formula	case	method	remark	electronic free energy relative to AbC AcB stacking with 3×10¹³ electrons per cm² [meV per unit cell]
antiparallel SnS2 homobilayer with an interlayer registry midway between AbC AcB and AbC BaC	sites lettered from the bottom, anions in capitals, doped by two symmetric gates, carriers at 300 K, atoms held fixed	rev-vdW-DF2 with spin-orbit coupling	not checked against measurements	17.23